Calculated properties

Calculations on the indium gallium aluminum phosphide InGaAlP$_3$ (space group P3m1) (initial space group P3m1, form 2) with optB88-vdW yield a theoretical minimum direct energy gap of 0.925 eV.
With DFT-PBE, we obtain for the tantalum niobium selenide TaNb$_3$Se$_8$ (space group P2/m) (remark: doubtful: it includes the strain energy of another functional's geometry) an enthalpy of formation of -0.67 eV atom⁻¹.